Calculated properties

rubidium lutetium cadmium telluride RbLuCdTe3 (Cmcm) by r2SCAN+rVV10 → calculated min. direct gap 1.84 eV, calculated band gap with SOC 1.58 eV